Q: What does DFT-r2SCAN give for BiAcSb2O8 (P2)?
A: The magnetic moment per atom is 0.0 μB per atom.

Q: What does r2SCAN+rVV10 give for ThSrN2 (R-3m)?
A: The frequency of the lowest-lying optic mode at the zone centre is 88 1/cm, the highest zone-centre vibrational frequency including the LO shift is 531 1/cm and the mean polar phonon frequency is 171 1/cm.

Task: estimate the DFT-r2SCAN result for magnesium indium selenide (MgIn2Se4) (P2_1/m).
Answer: high-frequency dielectric constant ε∞ (r2SCAN) 6.37

Q: What does r2SCAN, of the electrons alone, at long wavelengths give for OsCs2O4F2 (Cmc2_1)?
A: The index of refraction is 1.640 and the birefringence magnitude is 0.042.

Task: estimate the an optimally tuned hybrid (PBE-based) result for defect chalcopyrite CdGa2Te4 (I-4).
Answer: optimally tuned αSR 30.0 % and Wannier function spread (tuning orbital) 3.62 Å²

Task: estimate the a learned potential, which relaxed it where DFT didn't result for YRuIr2Si2 (Cmmm).
Answer: volume after relaxation with a machine-learning potential only 15.85 Å³ per atom, formation energy after relaxation with a machine-learned potential only -0.854 eV per atom and MLIP E_hull (MLIP-relaxed structure) 82 meV/atom

Q: What does r2SCAN+rVV10 give for RbTlTe3 (C2/c)?
A: The density ρ is 6.10 g/cm³, the formation energy ΔEcp relative to the most competing phases is 20 meV/atom and the cohesive energy Ec is 2.68 eV per atom.

Q: What does DD-r2SCANH with spin-orbit coupling give for Tl4BSe2SCl (Cm)?
A: The DD-r²SCANH direct–fundamental gap difference Eg,dir − Eg is 0.29 eV.

Q: What does r2SCAN+rVV10 give for Cs2PuCl6 (P-3m1)?
A: The formation energy per atom is -2.4 eV per atom.
As measured, Cs2PuCl6 (P-3m1) has a formation enthalpy of -1982 kJ/mol (single crystal, 298.15 K).

Task: estimate the r2SCAN+rVV10 result for ScAcO3 (R3m).
Answer: formation energy per atom -3.6 eV per atom

Task: estimate the DFT-HSE06 result for Li2TiO3 (C2/m).
Answer: computed minimum direct band gap 4.87 eV, density ρ 3.47 g/cm³ and formation energy ΔEcp relative to the most competing phases -49 meV/atom
Experiment gives Li2TiO3 (C2/c) a density of 3.43 g/cm³.

Q: What does HSE06+D3 give for thallium(I) hydroxide (TlOH) (Pnma)?
A: The volume per atom is 17 Å³ per atom.